oxygen vacancy (V_O) close to the interface between amorphous La2O3 and amorphous SiO2, interface 1, depth 1.6 Å into a-SiO2, 2 silicon neighbors by HSE06 (remark: one site in one model; the defect moves or rebonds away from this site) → total spin magnetization in charge state +2 0.00 μB, nearest Si–Si spacing across the vacancy for q = +2 3.24 angstrom
Ga on Si's site near the interface of amorphous SiO2 on amorphous InGaZnO4 (model 2), 2.8 Å into the amorphous SiO2 from interface 1, at a site bonded to 4 O by HSE06 (remark: one site in one model) → total spin magnetization in charge state +1 0.00 μB, nearest-neighbor distance of the Ga atom, to O, charge state +1 1.748 angstrom, IAO atomic charge of Ga for the defect in charge state +1 1.26 e
a C vacancy with added 3 H near the interface of nitrided SiO2 on the polar faces of 4H-SiC, 3.8 Å into the 4H-SiC from interface 1, the Si face, (0001), of 4H-SiC against nitrided SiO2 by HSE06 (remark: one site in one model) → total spin magnetization in charge state -1 0.00 μB
defect complex of C_O and H near the interface of amorphous Al2O3 on amorphous InGaZn4O7, at a depth of 6.6 Å in amorphous InGaZn4O7 from interface 1 by HSE06 (remark: one site in one model; the passivant doesn't stay bonded at the defect; its depth differs with its charge) → total spin magnetization in charge state +7 0.00 μB
interstitial H atom near the interface of Al0.5Ga0.5N strained in-plane to GaN(0001), depth 6.3 Å in Al0.5Ga0.5N from interface 1, GaN Ga-face (0001) contacting Al0.5Ga0.5N, coordination 1 Ga + 1 N (q = +1) and 1 Al + 2 Ga (q = -1) by HSE06 (remark: one site in one model; the H stays a proton, with its electrons on the stack's own atoms) → total spin magnetization in charge state 0 1 μB, nearest-neighbor distance of the H atom, to N, charge state 0 1.063 angstrom, IAO atomic charge of H for the defect in charge state 0 0.19 e, largest atomic Hirshfeld spin population, on Ga, charge state 0 0.32 μB
interfacial N dangling bond backed by two Si and one Ga, with F added, in Si3N4 on the polar faces of GaN, depth 1.3 Å in a-Si3N4 from interface 1 with the Ga face (0001) of GaN by HSE06 (remark: one site in one model; the passivant doesn't stay bonded at the defect; the defect moves or rebonds away from this site) → total spin magnetization in charge state -2 0.00 μB, nearest-neighbor distance of the F atom, to Ga, charge state -2 1.973 angstrom, IAO atomic charge of F for the defect in charge state -2 -0.51 e
Si vacancy holding 3 added H near the interface of SiO2 on Si0.75Ge0.25(001) with the in-plane lattice of Si, z = 3.5 Å into Si0.75Ge0.25, with z = 0 at interface 1 by HSE06 (remark: one site in one model) → total spin magnetization in charge state +1 0.00 μB
a Ge vacancy near the interface of HfO2 on Ge(001), 7.5 Å into the Ge from interface 1, the upper (001) face of Ge against HfO2, at a site bonded to 4 Ge by HSE06 (remark: one site in one model) → total spin magnetization in charge state +1 1 μB, nearest Ge–Ge spacing across the vacancy for q = +1 3.30 angstrom, largest atomic Hirshfeld spin population, on Ge, charge state +1 0.36 μB
near-interface O vacancy complexed with 2 H atoms at Al2O3/cation-terminated In0.5Ga0.5As(001), 0.1 Å into the In0.5Ga0.5As from interface 1, its upper cation-terminated (001) face against Al2O3 by HSE06 (remark: one site in one model) → total spin magnetization in charge state +2 0.00 μB
interstitial H near the interface of SiO2 on Si0.5Ge0.5(001) strained to Si, interface 1, 8.6 Å into the Si0.5Ge0.5, charge-dependent bonding: 1 Ge + 1 Si (q = +1), 1 Si (q = -1) by HSE06 (remark: one site in one model) → total spin magnetization in charge state 0 1 μB, nearest-neighbor distance of the H atom, to Si, charge state 0 1.571 angstrom, IAO atomic charge of H for the defect in charge state 0 -0.09 e, largest atomic Hirshfeld spin population, on Ge, charge state 0 0.27 μB
interstitial H near the interface of HfO2/SiO2 on Si(110), 0.1 Å into the Si from interface 1, the upper (110) face of Si against SiO2, bonded to 1 O at charge +1, bonded to 1 Si at charge -1 by HSE06 (remark: one site in one model; its depth differs with its charge) → total spin magnetization in charge state +1 0.00 μB, nearest-neighbor distance of the H atom, to O, charge state +1 0.968 angstrom, IAO atomic charge of H for the defect in charge state +1 0.44 e
O vacancy with added H near the amorphous Al2O3/amorphous SiO2 interface, at a depth of 2.6 Å in amorphous Al2O3 from interface 1 by HSE06 (remark: one site in one model) → total spin magnetization in charge state +1 0.00 μB, nearest-neighbor distance of the H atom, to Al, charge state +1 1.544 angstrom, IAO atomic charge of H for the defect in charge state +1 -0.21 e
an extra Ir atom in amorphous SiOₓ with x = 1.5, charge -1, mean over cells' lowest sites by r²SCAN (remark: the glass is a bond-switching model) → total magnetization 0.0 μB
vacant O site with H introduced at the defect near the boundary between SiO2 and (001)-oriented Si, at a depth of 1.1 Å in amorphous SiO2 from interface 1 by HSE06 (remark: one site in one model) → total spin magnetization in charge state 0 1 μB, nearest-neighbor distance of the H atom, to Si, charge state 0 1.452 angstrom, IAO atomic charge of H for the defect in charge state 0 -0.18 e, largest atomic Hirshfeld spin population, on Si, charge state 0 0.58 μB
one Se atom on free-standing graphene with a trivacancy, permeation TS by r²SCAN+rVV10 (remark: bonds of the sheet break open) → total spin moment M_s 2 μB
Si dangling bond (backed by three N) with added Cl near the interface of SiO2 on Si3N4 (model 2), at a depth of 2.3 Å in amorphous Si3N4 from interface 1 by HSE06 (remark: one site in one model) → total spin magnetization in charge state 0 0.00 μB, nearest-neighbor distance of the Cl atom, to Si, charge state 0 2.028 angstrom, IAO atomic charge of Cl for the defect in charge state 0 -0.25 e
missing O atom with 2 H atoms added, near the boundary of amorphous ZrO2 on amorphous SiO2, at a depth of 1.2 Å in amorphous ZrO2 from interface 1 by HSE06 (remark: one site in one model) → total spin magnetization in charge state +1 1 μB, largest atomic Hirshfeld spin population, on Zr, charge state +1 0.45 μB
interstitial-type O defect near the boundary of non-crystalline HfO2 on non-crystalline InGa3Zn2O8, 6.3 Å into the amorphous InGa3Zn2O8 from interface 1, bonded to 1 Ga + 1 O at charge +1, bonded to 1 Ga + 1 In + 2 Zn at charge -2 by HSE06 (remark: one site in one model; the defect moves or rebonds away from this site; its depth differs with its charge) → total spin magnetization in charge state -1 1 μB, nearest-neighbor distance of the O atom, to Ga, charge state -1 1.902 angstrom, IAO atomic charge of O for the defect in charge state -1 -1.00 e, largest atomic Hirshfeld spin population, on O, charge state -1 0.46 μB
interstitial O near the interface of SiO2 with GaN of either polarity, 6.2 Å into the amorphous SiO2 from interface 1, the Ga face, (0001), of GaN against SiO2, bonded to 1 O + 1 Si at charge +1, bonded to 1 Ga + 1 Si at charge -2 by HSE06 (remark: one site in one model; its depth differs with its charge) → total spin magnetization in charge state +1 1 μB, minimum bond length at the O atom (O–O bond), charge state +1 1.289 angstrom, IAO atomic charge of O for the defect in charge state +1 -0.18 e, largest atomic Hirshfeld spin population, on O, charge state +1 0.48 μB
interstitial-type O defect near the boundary of non-crystalline HfO2 on non-crystalline InGaZn4O7, amorphous InGaZn4O7 layer, 0.5 Å away from interface 1, bonded to 2 oxygen when the charge is +2, and to 2 hafnium and 1 zinc when it is -2 by HSE06 (remark: one site in one model; the defect moves or rebonds away from this site) → total spin magnetization in charge state 0 0.00 μB, nearest-neighbor distance of the O atom, to Zn, charge state 0 1.971 angstrom, IAO atomic charge of O for the defect in charge state 0 -0.90 e
interstitial In near the interface of amorphous HfO2 on amorphous In3GaZn2O8, 0.5 Å into the amorphous HfO2 from interface 1, bonded to 5 O at charge +3, bonded to 5 O + 1 Zn at charge +1 by HSE06 (remark: one site in one model) → total spin magnetization in charge state +1 0.00 μB, nearest-neighbor distance of the In atom, to O, charge state +1 2.051 angstrom, IAO atomic charge of In for the defect in charge state +1 0.79 e
Ga substituting for Si near the SiO2/Al0.25Ga0.75N interfaces on both polar faces, interface 1, a-SiO2 on the metal face of Al0.25Ga0.75N(0001), 6.0 Å into the SiO2, site coordinated by 4 O by HSE06 (remark: one site in one model) → total spin magnetization in charge state -1 0.00 μB, nearest-neighbor distance of the Ga atom, to O, charge state -1 1.757 angstrom, IAO atomic charge of Ga for the defect in charge state -1 1.25 e
vacant oxygen site near the boundary between amorphous Al2O3 and the (-201) face of β-phase Ga2O3, interface 1, depth 1.4 Å into a-Al2O3, 3 aluminum neighbors by HSE06 (remark: one site in one model) → total spin magnetization in charge state +2 0.00 μB, nearest Al–Al spacing across the vacancy for q = +2 3.34 angstrom
O interstitial near the Al2O3/GaN(0001) interface, interface 1: Ga-polar GaN (0001) vs. amorphous Al2O3, site 3.8 Å inside the Al2O3, bonded to 2 Al + 1 O when charged 0, to 3 Al when charged -2 by HSE06 (remark: one site in one model) → total spin magnetization in charge state -2 0.00 μB, nearest-neighbor distance of the O atom, to Al, charge state -2 1.793 angstrom, IAO atomic charge of O for the defect in charge state -2 -0.94 e
interstitial O near the interface of HfO2 on GaN(0001), 5.4 Å into the GaN from interface 2, the N face, (000-1), of GaN against HfO2, bonded to 4 Ga at charge +2, bonded to 2 Ga + 1 N at charge 0 by HSE06 (remark: one site in one model; the defect moves or rebonds away from this site) → total spin magnetization in charge state +2 2 μB, nearest-neighbor distance of the O atom, to Ga, charge state +2 1.951 angstrom, IAO atomic charge of O for the defect in charge state +2 -0.70 e, largest atomic Hirshfeld spin population, on N, charge state +2 0.73 μB
O vacancy with added H near the interface of monoclinic HfO2(001) on amorphous SiO2, at a depth of 2.0 Å in amorphous SiO2 from interface 1 by HSE06 (remark: one site in one model) → total spin magnetization in charge state -1 0.00 μB, nearest-neighbor distance of the H atom, to Si, charge state -1 1.446 angstrom, IAO atomic charge of H for the defect in charge state -1 -0.18 e
W-site Ti in free-standing 2H-WTe2 single layer by HSE06 (remark: the spin is unsure; such sites, shapes and spins missed their lab check) → total spin magnetization for charge state +1 3 μB, total spin magnetization for charge state 0 2 μB
P vacancy near the pseudomorphic In0.5Ga0.5As/InP(001) interface, 8.2 Å into the InP from interface 1, site bonded to 4 In by HSE06 (remark: one site in one model) → total spin magnetization in charge state +1 0.00 μB, nearest In–In spacing across the vacancy for q = +1 3.30 angstrom
interstitial-type O defect near the boundary of non-crystalline ZrO2 on non-crystalline Al2O3, a-ZrO2, 4.3 Å from interface 1, bonding 1 O + 2 Zr (charge +2) / 3 Zr (charge -2) by HSE06 (remark: one site in one model; its depth differs with its charge) → total spin magnetization in charge state -2 0.00 μB, nearest-neighbor distance of the O atom, to Zr, charge state -2 2.031 angstrom, IAO atomic charge of O for the defect in charge state -2 -0.83 e
W on Si's site near the interface of pseudomorphic Si0.75Ge0.25 on Si(001), Si side of interface 1, 2.0 Å in, site bound to 4 Si by HSE06 (remark: one site in one model) → total spin magnetization in charge state -1 1 μB, nearest-neighbor distance of the W atom, to Si, charge state -1 2.407 angstrom, IAO atomic charge of W for the defect in charge state -1 0.19 e, largest atomic Hirshfeld spin population, on W, charge state -1 0.82 μB
O vacancy in the near-interface region of amorphous Al2O3 on a single WSe2 layer, interface 2, depth 4.9 Å into a-Al2O3, 3 aluminum neighbors by HSE06+D3(BJ) (remark: one site in one model) → total spin magnetization in charge state +1 1 μB, nearest Al–Al spacing across the vacancy for q = +1 3.07 angstrom, largest atomic Hirshfeld spin population, on Al, charge state +1 0.40 μB
V_N with O added near the fully strained Al0.25Ga0.75N/GaN(0001) interface, 1.0 Å into the Al0.25Ga0.75N from interface 1, the Ga face, (0001), of GaN against Al0.25Ga0.75N by HSE06 (remark: one site in one model) → total spin magnetization in charge state +1 0.00 μB, nearest-neighbor distance of the O atom, to Ga, charge state +1 2.027 angstrom, IAO atomic charge of O for the defect in charge state +1 -0.70 e